At the DFT (PBEsol) level, the (110) surface of CsCl-type CdLu (film thickness 7.7 Å) shows a work function of 4.0 eV.
At the DFT-LDA level, the (11-20) surface of Pt2CuIn4 (R-3m) (4.3 Å film) shows a work function of 4.3 eV.
According to r2SCAN meta-GGA, the (001) surface of Co-Cu-Al compound CoCu₂Al₈ (C2/m) (film thickness 14.9 Å) has a work function of 4.3 eV.
According to HSE06 hybrid DFT, the (110) surface of Nb4Mo3Cr (P4/mmm) (9.0 Å film) has a work function of 4.5 eV.
According to DFT-LDA, the (010) surface of Ca-Ga-Al compound Ca₃Ga₄Al₂ (C2/m) (film thickness 4.4 Å) has a work function of 2.7 eV.
At the DFT (PBEsol) level, the (10-10) surface of AuCrTe2 (R-3m) (6.8 Å film) shows a work function of 4.7 eV.
According to optB88-vdW, the (100) surface of Nb-Ru compound NbRu₃ (I4/mmm) (film thickness 3.8 Å) has a work function of 4.4 eV.
According to MS1, the (110) surface of FePt4Pd4 (I4/mmm) (11.6 Å film) has a work function of 5.1 eV.
According to WC, the (111) surface of titanium telluride Ti₃Te (Pm3̄m) (film thickness 14.1 Å) has a work function of 3.9 eV.
At the r2SCAN meta-GGA level, the (112̄0) surface of titanium vanadium carbide Ti₂VC (P6₃/mmc) (film thickness 5.9 Å) shows a work function of 3.2 eV.
According to r²SCAN+rVV10, the (101̄0) surface of Sr-Ni-Cu compound SrNiCu₂ (R3̄m) (film thickness 3.6 Å) has a work function of 4.1 eV.
At the r²SCAN+SOC level, the (110) surface of Ta-Nb-Pt compound Ta₅Nb₄Pt (P4/mmm) (film thickness 9.3 Å) shows a work function of 4.7 eV.
According to DFT (PBEsol), the (110) surface of Ba-Ga-Sn compound Ba₂GaSn₆ (Fm3̄m) (film thickness 14.4 Å) has a work function of 3.3 eV.
At the r2SCAN meta-GGA level, a film with its surfaces parallel to the (110) planes of Nb-Mo compound Nb₈Mo (ca. 14 Å thick, outermost niobium exchanged for titanium) (remark: doubtful) shows a work function of 3.9 eV.
At the vdW-DF-C09 level, the (100) surface of potassium manganese telluride KMnTe₂ (I4̄m2) (film thickness 6.4 Å) (remark: doubtful) shows a work function of 3.7 eV.
At the r2SCAN meta-GGA level, the (100) surface of Sc-Co compound Sc₅Co (C2/m) (film thickness 20.3 Å) shows a work function of 3.2 eV.